Simulation summary

[TASK] H_i near the a-Al2O3/a-SiO2 interface, depth of 2.1 Å in amorphous Al2O3 from interface 1, 1 O neighbor(s) in charge state +1, 2 Al neighbor(s) in charge state -1 (remark: one site in one model; its depth differs with its charge; the same calculation in HSE06 missed its lab check): (+1/-1) charge transition level above the a-Al2O3 VBM = 2.66 eV